Pt₃PdGeSi₃ (space group Pm, #6), at 5 GPa by PET-OMat-S (machine-learned potential) => V/N 15.2 Å^3/atom
RbFeTe₂ (space group C2/c, #15) by HSE06 => calculated E_gap 1.40 eV
Mg₅Zn₂O₇ (space group C2/m, #12), +4.5% uniaxial strain along [010], other dimensions held by PBEsol => lowest optical-branch frequency at the BZ center (negative for an imaginary mode) 132.1 cm-1, average high-frequency dielectric constant 3.849, mean long-wavelength refractive index 1.962
TiSn₂SiO₈ (space group P3m1, #156) by PBE0 => calculated E_gap 5.62 eV
NaCl-type lithium iodide by PBEsol => static relative permittivity 14.0 [measured: static permittivity 16.85]
ScVSiGe (space group Pmc2₁, #26), -2.4% biaxial strain in the (100) plane by PET-MAD-S 1.6 (machine-learned potential) => V/N 15.4 Å^3/atom
Ga₂AlAs₂Sb (space group P3m1, #156) by PBEsol => lowest optical-branch frequency at the BZ center (negative for an imaginary mode) 42.92 cm-1
ZrSi₃O₈ (space group Fmm2, #42), -2% uniaxial strain along [001] by PBE (remark: doubtful) => hole conductivity effective mass (directional harmonic mean) 2.027 m_e